GaCrTeO6 (P42nm)
functional: r²SCAN+U
magnetic moment: 0.00 Bohr magnetons per atom

Ba6Pd2Ag (P-31m)
functional: r2SCAN
λ⟨ω²⟩ (r2SCAN, with any SOC correction): 10 meV²
ω_ln: 5.9 meV

LiNiRhF6 (P42nm)
functional: Boltzmann equation in the hybrid HSE06
HSE06 coherence fraction κ_C/(κ_P + κ_C) at 300 K: 6.13 %
mean fractional phonon linewidth ⟨Γ/ω⟩ at T = 300 K from HSE06: 2.9 %

SbSe2 (C2/m)
functional: strained cells' stresses (r²SCAN+rVV10)
longitudinal (P-wave) modulus fed into AMSET: 47 GPa

YNiIn (P-62m)
functional: r²SCAN+rVV10
D_calc: 7.35 g/cc
formation energy with respect to competing phases: 1 meV per atom
cohesive energy: 4.52 eV/atom
total DOS at the Fermi energy: 0.89 per eV per atom

KBaAg2Te4 (I4mm)
functional: r²SCAN+rVV10
volume per atom: 30.7 Å^3/atom

ZrSiTe4 (Cmc21), (010)-oriented surface
functional: r²SCAN+rVV10
VBM depth below vacuum: 4.86 eV

LaZnGeH (P3m1)
functional: r²SCAN+rVV10
formation energy from the elements: -0.79 eV/atom

kesterite-type Ag2ZnGeS4
functional: r2SCAN
K_0: 66 GPa

Sr2Mn(OH)6 (P21/c)
functional: r²SCAN+U, with HSE06's ε∞
static k value: 13.6

Bi2GeSe4 (R3m)
functional: r²SCAN+rVV10
K_0: 35 GPa

NaLiGeF6 (P312)
functional: r²SCAN+rVV10
calculated bandgap: 7.37 eV

Ca3Al2Ge2 (Immm)
functional: linear response in r²SCAN
electron-phonon coupling constant: 0.28

Mg2TeSe (P-4m2)
functional: r²SCAN+rVV10 with independent particles and HSE06's gap, at 589 nm
double refraction at 589 nm (if that is longer than the direct-gap wavelength): 0.023
real part of the refractive index at 589 nm (provided the direct gap exceeds the photon energy): 2.30

HgBeTe2 (I-42d)
functional: derived from AMSET without the carriers' screening of phonons (r²SCAN's bands fitted to HSE06's, with spin-orbit coupling), and from the phonons' Boltzmann equation (r²SCAN+rVV10)
dimensionless figure of merit at 300 K, optimised over hole concentration, using the computed phonon thermal conductivity: 0.113

α-Bi2Ti4O11
functional: DD-RSH-CAM with spin-orbit coupling
calculated bandgap: 4.43 eV
expt.: optical gap 3.24 eV (monoclinic, powder, UV-Vis diffuse reflectance)